At the r²SCAN+U level, NaCa3MgFeSi4O14 in P1 shows a magnitude of the Mg quadrupole coupling constant of 3.68 MHz, a frequency of the uppermost Mg NQR line of 0.991 MHz, a principal component of the electric field gradient at the iron site of 4.50 ×10²¹ V/m² and a quadrupole asymmetry parameter for iron of 0.20.